Relaxed structures from a DFT study of interstitial H near the interface of orthorhombic HfO2(100) on amorphous Al2O3

They can include metastable forms and reference structures, such as a clean host or a free molecule. Learned potentials proposed many of the starting structures, and made any amorphous part.

A periodic cell (Al54HHf50O181, net moment 1 μB), relaxed in r2SCAN:
286
Lattice="11.2608 0 0 0.0512 11.2991 0 0 0 24.4026" pbc="T T T"
O 7.106 3.952 0.014
O 6.166 1.599 0.075
O 1.389 3.418 0.147
O 3.643 8.155 0.135
O 7.551 8.638 0.093
O 4.548 10.728 0.131
O 4.683 4.471 0.219
O 8.609 6.085 0.162
O 10.069 10.046 0.375
O 8.961 2.165 0.501
O 11.105 6.478 0.52
O 1.863 10.982 0.535
Hf 6.421 11.098 0.982
Hf 1.91 1.69 1.14
Hf 4.155 6.373 1.066
Hf 8.832 4.23 1.15
Hf 11.078 8.334 1.283
Hf 1.08 5.081 1.417
Hf 5.526 3.046 1.458
Hf 7.546 7.191 1.512
Hf 3.275 9.705 1.49
Hf 9.857 0.622 1.559
O 3.779 1.809 1.809
O 8.173 10.888 1.974
O 10.615 4.032 2.066
O 1.577 8.572 2.091
O 5.927 6.13 2.205
O 9.426 7.899 2.424
O 0.449 1.143 2.494
O 7.31 3.404 2.538
O 2.813 5.634 2.52
O 5.115 10.188 2.488
O 6.065 1.211 2.672
O 3.889 7.963 2.724
O 1.645 3.384 2.752
O 8.356 5.642 2.781
O 10.579 10.209 2.832
O 0.404 6.391 3.106
O 7.101 8.504 3.116
O 9.389 1.753 3.223
O 4.888 3.922 3.225
O 2.678 10.882 3.156
Hf 4.355 0.647 3.729
Hf 8.8 9.628 3.709
Hf 11.126 2.89 3.773
Hf 2.141 7.413 3.791
Hf 6.589 5.116 3.857
Hf 7.547 1.837 4.078
Hf 3.074 4.077 4.111
Hf 9.861 6.346 4.084
Hf 5.332 8.632 4.1
Hf 0.827 10.86 4.11
O 3.163 2.008 4.62
O 0.953 8.82 4.65
O 7.686 11.063 4.613
O 9.967 4.308 4.654
O 5.434 6.576 4.682
O 0.152 1.298 5.128
O 2.408 5.821 5.117
O 9.184 8.085 5.083
O 4.674 10.376 5.122
O 6.913 3.536 5.168
O 5.78 1.307 5.333
O 1.302 3.548 5.369
O 8.067 5.813 5.359
O 3.555 8.098 5.355
O 10.316 10.344 5.385
O 8.789 2.019 5.826
O 4.316 4.284 5.836
O 11.07 6.552 5.819
O 6.591 8.828 5.814
O 2.058 11.05 5.857
Hf 1.938 1.799 6.399
Hf 8.711 4.072 6.401
Hf 4.212 6.352 6.394
Hf 10.969 8.623 6.393
Hf 6.484 10.873 6.381
Hf 9.946 0.613 6.728
Hf 5.475 2.868 6.733
Hf 0.964 5.131 6.719
Hf 7.742 7.4 6.712
Hf 3.248 9.664 6.749
O 6.055 6.236 7.234
O 3.765 1.69 7.276
O 10.534 3.959 7.286
O 1.535 8.509 7.264
O 8.287 10.758 7.284
O 0.462 1.141 7.75
O 7.244 3.408 7.745
O 2.739 5.649 7.694
O 9.516 7.925 7.747
O 5.067 10.156 7.784
O 6.124 1.141 7.992
O 1.629 3.375 7.999
O 8.422 5.647 7.957
O 3.897 7.916 7.967
O 10.639 10.181 7.979
O 9.354 1.75 8.472
O 4.896 3.983 8.454
O 0.386 6.236 8.457
O 7.167 8.458 8.464
O 2.714 10.72 8.502
Hf 4.369 0.577 9.02
Hf 11.074 2.841 9.015
Hf 6.597 5.145 8.985
Hf 2.11 7.374 8.983
Hf 8.862 9.674 9.038
Hf 3.1 4.023 9.33
Hf 9.842 6.348 9.338
Hf 7.562 1.835 9.412
Hf 5.368 8.555 9.379
Hf 0.843 10.841 9.364
O 5.334 6.506 9.806
O 3.304 2.03 9.93
O 0.923 8.744 9.899
O 7.684 11.087 9.931
O 9.984 4.311 9.969
O 2.409 5.732 10.224
O 6.923 3.583 10.332
O 11.204 1.232 10.407
O 9.24 8.074 10.388
O 8.002 5.852 10.512
O 4.698 10.319 10.498
O 1.277 3.461 10.622
O 3.496 8.046 10.622
O 10.252 10.351 10.591
O 5.739 1.314 10.663
O 6.688 8.845 11.019
O 8.721 2.013 11.197
O 4.313 4.264 11.2
O 11.041 6.562 11.183
O 2.012 10.821 11.236
Hf 1.826 1.548 11.371
Hf 8.557 4.128 11.618
Hf 4.063 6.276 11.593
Hf 11.002 8.699 11.603
Hf 6.503 10.828 11.664
Hf 0.786 5.007 11.854
Hf 7.821 7.384 11.922
Hf 9.983 0.631 12.116
Hf 5.281 2.734 12.124
Hf 3.371 9.528 12.072
O 5.87 6.765 12.331
O 10.388 4.068 12.613
O 8.364 10.615 12.643
O 3.387 1.929 12.654
O 2.335 5.883 12.712
O 1.467 8.488 12.757
O 0.4 1.606 12.923
O 7.022 3.433 12.948
O 8.313 5.68 13.061
O 9.613 8.048 13.082
O 11 10.284 13.094
O 6.114 0.953 13.162
O 5.191 9.806 13.203
O 3.784 7.691 13.375
O 7.337 8.206 13.817
O 9.361 1.945 13.893
Al 10.909 2.934 13.91
O 1.339 3.85 13.882
Al 5.582 7.758 13.859
O 2.835 10.414 13.87
Al 2.076 7.139 13.988
Al 8.628 9.471 14.011
Al 2.843 2.823 14.082
O 4.36 3.74 14.079
Al 1.167 9.882 14.113
Al 7.83 2.682 14.302
O 0.28 6.336 14.45
Al 7.598 5.66 14.659
Al 10.07 7.28 14.665
Al 6.349 0.315 14.769
O 5.866 6.035 14.776
Al 4.179 9.929 14.952
Al 4.428 5.095 15.149
O 1.57 8.393 15.236
O 7.741 10.508 15.218
O 2.738 5.798 15.345
O 8.01 4.088 15.392
Al 0.948 4.928 15.367
O 9.963 8.971 15.39
O 6.927 1.79 15.476
O 2.349 2.089 15.512
O 5.18 8.472 15.46
O 10.745 3.841 15.577
O 0.751 10.952 15.572
O 8.803 6.535 15.673
O 5.038 11.281 15.78
Al 1.673 0.879 16.454
O 3.183 9.941 16.495
Al 10.933 9.964 16.493
Al 9.299 3.976 16.616
O 4.404 4.815 16.921
Al 2.206 8.595 16.862
Al 8.135 10.247 16.91
Al 6.03 8.105 16.952
Al 7.258 1.97 17.159
O 1.16 5.229 17.207
O 9.008 2.323 17.269
O 7.781 8.569 17.28
Al 2.912 5.653 17.395
O 6.545 6.423 17.408
O 9.741 10.856 17.405
Al 8.397 6.795 17.541
Al 4.325 10.966 17.453
H 10.72 7.793 17.567
O 7.23 0.277 17.737
O 0.465 1.333 17.716
O 3.087 7.372 17.738
O 0.645 9.063 17.707
O 2.799 0.669 17.832
Al 5.882 4.808 17.889
O 10.26 7.015 17.922
O 5.302 9.394 17.881
O 6.375 3.161 17.955
O 8.857 5.043 17.968
Al 10.053 1.199 18.139
Al 0.282 5.882 18.595
O 4.988 0.222 19.047
Al 1.637 1.069 19.119
O 3.032 5.363 19.269
Al 6.847 0.096 19.452
O 1.175 7.124 19.458
Al 0.376 8.711 19.504
Al 4.978 9.252 19.576
O 1.643 2.839 19.682
O 10.798 4.747 19.709
O 5.826 4.956 19.653
O 7.993 6.809 19.678
Al 3.081 7.229 19.737
O 10.175 2.034 19.758
O 4.979 7.499 19.832
O 3.188 9.202 19.813
O 0.545 10.878 19.834
Al 8.975 5.125 19.924
O 8.694 0.143 20.025
O 9.944 8.841 20.103
Al 3.017 3.878 20.195
O 6.755 1.617 20.345
O 4.412 2.834 20.263
O 8.095 3.668 20.283
Al 6.303 6.48 20.307
O 6.416 9.961 20.348
Al 0.064 3.202 20.372
Al 6.236 3.372 20.411
O 2.691 0.597 20.531
Al 4.408 1.092 20.456
Al 8.548 1.951 20.622
Al 10.155 10.57 20.658
Al 2.154 10.239 20.855
Al 8.953 7.669 21.126
O 0.994 8.922 21.182
O 9.303 5.954 21.544
O 3.085 7.139 21.791
O 2.52 4.27 21.896
O 5.002 0.321 21.961
O 6.441 6.248 22.037
O 7.783 8.702 22.003
O 0.211 2.747 22.078
Al 6.338 10.272 22.102
O 6.178 3.518 22.232
O 8.696 2.051 22.385
O 0.506 6.289 22.435
O 10.3 10.567 22.392
Al 0.338 8.037 22.514
O 5.334 8.862 22.546
O 2.882 10.088 22.473
Al 2.176 5.866 22.636
Al 3.646 8.51 22.819
Al 1.784 2.974 22.891
O 9.873 7.956 22.873
Al 6.628 7.75 23.09
Al 3.701 0.181 23.175
Al 7.229 2.49 23.343
Al 10.03 5.965 23.293
O 2.755 1.625 23.39
Al 10.143 2.456 23.41
Al 6.031 4.976 23.373
Al 8.841 9.556 23.408
O 7.433 10.844 23.395
O 10.012 4.202 23.767
Al 0.299 10.655 23.829
O 0.855 8.915 23.899
O 11.14 1.113 24.218
O 5.9 6.664 24.29
O 2.447 5.832 24.36

A periodic cell (Al54HHf50O181, charge -1), relaxed in r2SCAN:
286
Lattice="11.2608 0 0 0.0512 11.2991 0 0 0 24.4026" pbc="T T T"
O 6.157 1.585 0.07
O 1.351 3.401 0.149
O 3.59 8.149 0.112
O 7.452 8.698 0.146
O 4.472 10.742 0.098
O 4.661 4.469 0.231
O 8.562 6.103 0.15
O 10.044 10.044 0.366
O 11.07 6.449 0.535
O 1.809 10.943 0.533
O 9.012 2.188 0.565
Hf 6.405 11.048 0.918
Hf 1.892 1.661 1.107
Hf 8.813 4.231 1.124
Hf 4.117 6.366 1.051
Hf 11.056 8.321 1.206
Hf 5.516 3.024 1.446
Hf 1.055 5.062 1.414
Hf 9.85 0.609 1.545
Hf 7.504 7.185 1.501
Hf 3.246 9.691 1.46
O 3.756 1.798 1.806
O 8.146 10.893 1.968
O 10.584 4.039 2.083
O 1.539 8.535 2.064
O 5.894 6.124 2.225
O 9.424 7.892 2.402
O 0.438 1.135 2.483
O 7.296 3.394 2.535
O 2.803 5.613 2.52
O 5.098 10.162 2.455
O 6.048 1.198 2.671
O 3.863 7.952 2.716
O 1.627 3.375 2.757
O 8.334 5.64 2.78
O 10.564 10.206 2.836
O 0.404 6.342 3.134
O 7.094 8.49 3.127
O 2.664 10.861 3.144
O 9.384 1.728 3.244
O 4.881 3.899 3.232
Hf 4.343 0.629 3.7
Hf 8.789 9.612 3.681
Hf 11.11 2.877 3.759
Hf 6.578 5.097 3.847
Hf 2.121 7.391 3.772
Hf 7.535 1.819 4.059
Hf 3.065 4.061 4.099
Hf 9.85 6.33 4.06
Hf 5.317 8.614 4.08
Hf 0.817 10.846 4.093
O 3.162 1.99 4.612
O 0.952 8.803 4.646
O 7.692 11.046 4.617
O 9.96 4.295 4.662
O 5.431 6.563 4.692
O 0.155 1.282 5.116
O 2.411 5.807 5.119
O 9.185 8.072 5.072
O 4.677 10.358 5.103
O 6.916 3.519 5.173
O 5.779 1.288 5.337
O 1.305 3.532 5.377
O 8.062 5.8 5.359
O 3.547 8.084 5.354
O 10.328 10.324 5.402
O 8.787 2.006 5.837
O 4.316 4.265 5.845
O 11.067 6.535 5.821
O 6.582 8.81 5.816
O 2.073 11.035 5.841
Hf 1.949 1.779 6.382
Hf 8.716 4.062 6.395
Hf 4.218 6.333 6.388
Hf 10.969 8.592 6.377
Hf 6.492 10.855 6.367
Hf 9.946 0.605 6.709
Hf 5.483 2.852 6.732
Hf 0.967 5.115 6.712
Hf 7.743 7.384 6.701
Hf 3.258 9.65 6.726
O 6.06 6.209 7.244
O 3.776 1.679 7.273
O 10.541 3.94 7.284
O 1.533 8.524 7.281
O 8.291 10.748 7.29
O 0.477 1.1 7.716
O 2.746 5.628 7.697
O 9.514 7.911 7.745
O 7.258 3.391 7.764
O 5.058 10.153 7.772
O 6.141 1.129 8
O 1.622 3.36 8.018
O 8.433 5.634 7.961
O 3.904 7.905 7.963
O 10.627 10.146 7.998
O 9.386 1.728 8.479
O 4.908 3.941 8.484
O 0.402 6.239 8.452
O 7.173 8.455 8.454
O 2.707 10.734 8.494
Hf 4.392 0.563 9.021
Hf 11.081 2.835 9.022
Hf 6.616 5.127 8.996
Hf 2.134 7.348 8.982
Hf 8.839 9.667 9.054
Hf 3.102 3.988 9.345
Hf 9.86 6.355 9.338
Hf 0.84 10.759 9.286
Hf 7.585 1.833 9.413
Hf 5.383 8.54 9.381
O 5.353 6.49 9.802
O 3.19 1.939 9.89
O 0.942 8.742 9.904
O 7.699 11.105 9.945
O 10.023 4.319 9.961
O 2.439 5.712 10.218
O 0.203 1.186 10.278
O 6.958 3.568 10.373
O 9.275 8.084 10.398
O 8.032 5.854 10.512
O 4.733 10.299 10.466
O 3.518 8.031 10.617
O 10.286 10.373 10.596
O 5.726 1.323 10.68
O 1.315 3.452 10.683
O 6.742 8.851 10.993
O 8.852 2.015 11.142
O 4.339 4.227 11.205
O 11.066 6.564 11.187
O 2.098 10.872 11.164
Hf 1.901 1.549 11.491
Hf 8.617 4.148 11.632
Hf 4.101 6.264 11.595
Hf 11.033 8.698 11.64
Hf 6.497 10.82 11.687
Hf 0.83 5.015 11.883
Hf 7.868 7.396 11.938
Hf 9.979 0.6 12.138
Hf 3.388 9.509 12.083
Hf 5.388 2.761 12.177
O 5.909 6.779 12.311
O 10.427 4.055 12.616
O 8.409 10.614 12.647
O 3.457 1.952 12.687
O 2.374 5.922 12.691
O 1.505 8.496 12.766
O 0.432 1.584 12.893
O 7.147 3.401 12.967
O 8.349 5.7 13.062
O 9.678 8.046 13.129
O 5.187 9.835 13.119
O 11.061 10.301 13.094
O 6.155 0.955 13.184
O 3.835 7.703 13.366
O 1.433 3.842 13.814
O 7.368 8.255 13.792
O 9.407 1.895 13.865
Al 10.966 2.907 13.899
Al 5.626 7.747 13.867
O 2.851 10.43 13.859
Al 2.952 2.885 14.116
O 4.497 3.753 14.085
Al 2.157 7.103 14.053
Al 8.674 9.487 14.054
Al 1.195 9.879 14.176
Al 7.959 2.738 14.375
O 0.357 6.302 14.506
Al 7.709 5.742 14.706
Al 6.4 0.398 14.826
O 5.965 6.077 14.752
Al 10.193 7.326 14.757
Al 4.194 9.97 14.968
Al 4.559 5.113 15.191
O 7.792 10.575 15.225
O 2.877 5.789 15.275
O 1.612 8.392 15.263
O 8.133 4.165 15.406
Al 1.022 4.847 15.41
O 5.246 8.552 15.421
O 10.029 9.042 15.389
O 6.977 1.878 15.518
O 2.408 2.1 15.494
O 10.837 3.704 15.495
O 0.785 10.962 15.618
O 8.879 6.631 15.724
O 5.006 0.03 15.774
Al 1.675 0.942 16.472
O 3.213 9.943 16.493
Al 10.993 9.95 16.584
Al 9.419 4.115 16.69
O 4.628 4.85 16.939
Al 6.075 8.221 16.939
Al 2.229 8.603 16.932
Al 8.21 10.339 16.928
H 10.506 5.16 17.135
Al 7.315 2.037 17.22
O 1.412 5.092 17.192
O 9.055 2.423 17.274
O 7.82 8.693 17.298
O 6.549 6.597 17.391
O 9.81 10.928 17.429
Al 3.099 5.604 17.49
Al 4.321 11.008 17.465
O 0.502 1.46 17.714
Al 8.418 6.928 17.677
O 3.131 7.352 17.738
O 7.298 0.339 17.761
O 2.787 0.684 17.837
O 0.703 9.091 17.784
Al 6.238 4.873 17.892
O 5.291 9.44 17.891
O 8.369 5.055 18.018
Al 10.103 1.288 18.123
O 6.369 3.115 18.101
O 10.175 7.091 18.271
Al 0.167 5.729 18.386
O 5.027 0.303 18.995
Al 1.64 1.123 19.159
O 3.175 5.351 19.32
Al 11.261 8.225 19.269
O 1.163 6.883 19.38
Al 6.849 0.09 19.464
O 10.666 4.684 19.641
O 5.897 4.985 19.638
Al 4.92 9.222 19.569
O 1.615 2.873 19.747
O 7.864 6.905 19.74
Al 2.999 7.212 19.714
O 10.116 2.022 19.766
O 3.143 9.198 19.764
Al 8.883 5.133 19.912
O 4.897 7.502 19.888
O 0.527 11.145 19.94
O 8.644 0.111 20.121
O 9.779 8.875 20.123
Al 3.014 3.889 20.229
O 4.396 2.839 20.272
Al 6.221 3.359 20.312
O 8.081 3.636 20.341
Al 6.215 6.501 20.345
O 6.345 9.957 20.339
Al 4.431 1.096 20.438
O 6.715 1.587 20.418
Al 11.254 3.207 20.367
O 2.74 0.571 20.504
Al 10.195 10.559 20.626
Al 8.519 1.913 20.66
Al 2.009 10.213 20.705
O 0.821 8.857 20.924
Al 8.824 7.697 21.115
O 9.226 5.981 21.531
O 2.977 7.159 21.793
O 2.485 4.281 21.93
O 4.967 0.31 21.969
O 0.15 2.766 22.086
O 6.347 6.276 22.079
O 7.693 8.722 22.056
Al 6.295 10.264 22.084
O 6.108 3.546 22.196
O 8.644 2.036 22.436
O 0.428 6.309 22.427
Al 0.255 8.073 22.375
O 2.731 10.074 22.394
O 10.282 10.531 22.383
Al 2.095 5.88 22.634
O 5.244 8.887 22.564
Al 3.542 8.528 22.786
Al 1.732 2.968 22.876
O 9.807 7.963 22.891
Al 3.607 0.143 23.094
Al 6.532 7.781 23.12
Al 7.116 2.495 23.256
Al 9.977 5.985 23.254
O 2.689 1.602 23.385
Al 10.105 2.462 23.419
Al 5.994 4.974 23.359
Al 8.809 9.566 23.388
O 7.395 10.855 23.384
O 9.97 4.22 23.76
O 0.813 8.887 23.806
Al 0.272 10.641 23.779
O 11.118 1.096 24.198
O 5.875 6.676 24.336
O 7.078 3.929 24.394
O 2.403 5.825 24.362

A periodic cell (Al54HHf50O181, charge +1), relaxed in r2SCAN:
286
Lattice="11.2608 0 0 0.0512 11.2991 0 0 0 24.4026" pbc="T T T"
O 7.085 3.941 0.022
O 6.17 1.582 0.088
O 3.608 8.155 0.111
O 7.453 8.705 0.143
O 4.489 10.745 0.099
O 1.373 3.406 0.157
O 4.667 4.468 0.239
O 8.577 6.105 0.156
O 10.048 10.056 0.376
O 8.981 2.181 0.533
O 11.08 6.457 0.544
O 1.81 10.95 0.555
Hf 6.414 11.037 0.913
Hf 1.896 1.662 1.116
Hf 8.824 4.236 1.127
Hf 4.123 6.369 1.05
Hf 11.059 8.336 1.212
Hf 1.063 5.062 1.412
Hf 9.849 0.616 1.544
Hf 5.516 3.022 1.451
Hf 7.513 7.191 1.497
Hf 3.247 9.694 1.453
O 3.759 1.792 1.826
O 8.15 10.894 1.98
O 10.592 4.028 2.083
O 1.542 8.535 2.074
O 5.901 6.135 2.225
O 9.425 7.893 2.405
O 0.437 1.135 2.492
O 7.297 3.394 2.54
O 2.804 5.615 2.526
O 5.096 10.162 2.46
O 6.051 1.192 2.677
O 3.864 7.948 2.716
O 1.631 3.372 2.764
O 8.34 5.639 2.784
O 10.569 10.202 2.834
O 0.404 6.333 3.149
O 7.094 8.491 3.13
O 9.381 1.735 3.238
O 4.881 3.905 3.238
O 2.665 10.854 3.154
Hf 4.339 0.629 3.691
Hf 8.79 9.612 3.672
Hf 11.111 2.874 3.754
Hf 6.579 5.097 3.837
Hf 2.12 7.387 3.768
Hf 7.53 1.817 4.044
Hf 3.061 4.062 4.096
Hf 9.85 6.326 4.059
Hf 5.312 8.614 4.066
Hf 0.817 10.841 4.084
O 3.16 1.991 4.625
O 7.694 11.043 4.627
O 9.958 4.29 4.666
O 5.432 6.562 4.699
O 0.949 8.796 4.657
O 0.154 1.277 5.117
O 2.408 5.805 5.135
O 9.183 8.065 5.071
O 4.674 10.354 5.11
O 6.911 3.514 5.164
O 5.772 1.285 5.335
O 1.295 3.535 5.389
O 8.061 5.792 5.372
O 3.542 8.081 5.353
O 10.32 10.319 5.399
O 8.79 2.004 5.834
O 11.062 6.525 5.847
O 6.576 8.81 5.821
O 2.067 11.03 5.85
O 4.305 4.266 5.855
Hf 6.49 10.853 6.348
Hf 1.944 1.774 6.37
Hf 8.714 4.044 6.375
Hf 4.21 6.328 6.374
Hf 10.96 8.584 6.367
Hf 9.946 0.596 6.691
Hf 5.474 2.847 6.705
Hf 0.963 5.109 6.717
Hf 7.728 7.384 6.681
Hf 3.254 9.646 6.707
O 6.053 6.201 7.244
O 3.763 1.682 7.288
O 10.528 3.955 7.305
O 1.526 8.512 7.296
O 8.283 10.752 7.303
O 0.469 1.09 7.714
O 7.241 3.385 7.737
O 2.736 5.628 7.729
O 9.496 7.895 7.731
O 5.052 10.15 7.779
O 6.13 1.122 7.99
O 1.612 3.352 8.025
O 8.413 5.627 7.992
O 3.905 7.9 7.958
O 10.62 10.129 7.997
O 9.382 1.729 8.476
O 4.899 3.937 8.486
O 0.386 6.225 8.527
O 7.167 8.455 8.464
O 2.706 10.72 8.502
Hf 4.377 0.573 9.011
Hf 11.074 2.822 9.011
Hf 6.592 5.115 8.977
Hf 2.128 7.352 8.973
Hf 8.831 9.659 9.035
Hf 3.093 3.977 9.331
Hf 9.813 6.322 9.306
Hf 5.356 8.578 9.334
Hf 0.838 10.748 9.261
Hf 7.57 1.815 9.356
O 5.382 6.514 9.799
O 3.176 1.932 9.914
O 0.913 8.707 9.909
O 10.015 4.303 9.988
O 7.702 11.108 9.959
O 0.205 1.171 10.26
O 7.009 3.557 10.317
O 2.395 5.703 10.265
O 9.318 8.053 10.365
O 4.732 10.315 10.482
O 8.029 5.839 10.591
O 3.528 8.031 10.606
O 10.262 10.398 10.605
O 5.721 1.348 10.667
O 1.316 3.416 10.691
O 6.737 8.881 10.987
O 8.863 2.021 11.147
O 4.356 4.236 11.175
O 2.065 10.837 11.169
Hf 1.866 1.508 11.493
O 11.012 6.511 11.519
Hf 8.604 4.061 11.589
Hf 4.176 6.281 11.56
Hf 11.046 8.775 11.645
Hf 6.493 10.858 11.688
Hf 1.06 4.976 11.906
Hf 7.809 7.468 11.873
Hf 3.406 9.512 12.087
Hf 9.943 0.582 12.154
Hf 5.328 2.751 12.181
O 5.943 6.762 12.344
O 3.418 1.936 12.695
O 10.45 4.308 12.709
O 1.527 8.482 12.735
O 8.399 10.581 12.682
O 2.578 5.838 12.751
O 0.344 1.656 12.869
O 7.073 3.511 12.933
O 9.653 8.051 13.027
O 5.236 9.809 13.136
O 11.08 10.31 13.104
O 6.123 0.989 13.166
O 8.502 5.769 13.168
Al 10.22 6.29 13.214
O 3.839 7.739 13.364
O 9.346 2.094 13.84
O 1.418 3.811 13.823
Al 10.928 2.997 13.914
Al 5.603 7.767 13.895
O 7.398 8.094 13.88
O 2.858 10.415 13.856
Al 2.143 7.134 13.995
Al 2.924 2.826 14.149
O 4.441 3.73 14.109
Al 8.648 9.421 14.118
O 0.423 6.22 14.181
Al 1.202 9.851 14.196
Al 7.86 2.869 14.369
Al 6.351 0.418 14.819
Al 7.655 5.945 14.777
O 5.878 6.077 14.773
Al 4.198 9.957 14.988
Al 4.463 5.111 15.177
O 1.581 8.354 15.246
O 7.636 10.528 15.191
O 2.759 5.784 15.318
O 8.074 4.3 15.398
Al 1.012 4.958 15.363
O 6.95 1.91 15.472
O 2.326 2.075 15.512
O 10.776 3.914 15.533
O 5.247 8.533 15.465
O 9.714 9.235 15.58
O 0.759 10.924 15.616
H 9.271 7.596 15.703
O 4.951 0.062 15.764
O 8.861 6.712 15.883
Al 1.664 0.879 16.492
O 3.19 9.939 16.476
Al 9.339 4.056 16.642
Al 10.946 9.954 16.608
Al 8.293 10.234 16.827
O 4.417 4.834 16.928
Al 2.196 8.61 16.912
Al 6.063 8.158 17.004
Al 7.308 1.985 17.177
O 9.058 2.38 17.195
O 1.152 5.25 17.186
O 6.575 6.46 17.424
O 7.771 8.642 17.402
Al 2.917 5.646 17.47
O 9.816 10.932 17.52
Al 4.322 10.987 17.465
O 7.326 0.287 17.694
O 0.506 1.458 17.716
O 3.095 7.368 17.735
O 2.787 0.651 17.846
Al 8.462 6.909 17.81
O 0.717 9.136 17.794
O 6.438 3.213 17.925
Al 5.907 4.846 17.896
O 5.245 9.406 17.897
O 8.919 5.083 18.012
Al 10.104 1.284 18.129
O 10.261 7.144 18.32
Al 0.209 5.852 18.588
O 5.061 0.317 18.96
Al 1.658 1.112 19.161
O 3.094 5.342 19.279
Al 0.045 8.33 19.309
Al 6.894 0.088 19.41
O 1.217 6.99 19.479
Al 4.951 9.222 19.59
O 10.111 2.093 19.735
O 1.652 2.853 19.737
O 5.824 4.953 19.657
O 7.924 6.824 19.718
Al 3.04 7.239 19.746
O 10.804 4.719 19.765
O 3.183 9.192 19.828
O 4.948 7.481 19.852
Al 9.002 5.117 19.962
O 0.541 11.18 19.97
O 8.668 0.15 20.125
O 9.787 8.9 20.144
Al 3.028 3.885 20.229
O 6.738 1.625 20.331
O 4.42 2.846 20.28
O 8.077 3.688 20.327
Al 6.253 6.465 20.338
O 6.382 9.972 20.319
Al 4.472 1.097 20.413
Al 0.053 3.176 20.391
Al 6.231 3.38 20.417
O 2.78 0.575 20.5
Al 8.527 1.947 20.639
Al 10.203 10.59 20.65
Al 2.044 10.242 20.74
O 0.825 8.928 20.97
Al 8.864 7.701 21.136
O 9.267 5.993 21.557
O 3.021 7.161 21.795
O 2.503 4.288 21.926
O 5.012 0.323 21.952
O 7.708 8.715 22.046
O 0.191 2.74 22.1
O 6.383 6.26 22.071
Al 6.33 10.271 22.067
O 6.144 3.525 22.243
O 8.672 2.064 22.411
O 0.456 6.335 22.44
Al 0.275 8.095 22.398
O 2.76 10.096 22.42
O 10.28 10.558 22.406
O 5.268 8.893 22.539
Al 2.119 5.891 22.635
Al 3.569 8.544 22.786
Al 1.771 2.974 22.89
O 9.825 7.98 22.904
Al 3.656 0.165 23.086
Al 6.545 7.78 23.11
Al 7.184 2.488 23.32
Al 10.012 5.996 23.282
O 2.723 1.608 23.403
Al 10.13 2.465 23.413
Al 6.01 4.975 23.381
Al 8.825 9.58 23.39
O 7.415 10.862 23.38
O 9.997 4.222 23.77
O 0.827 8.906 23.828
Al 0.281 10.657 23.794
O 11.129 1.111 24.221
O 5.881 6.672 24.324
O 2.413 5.83 24.365
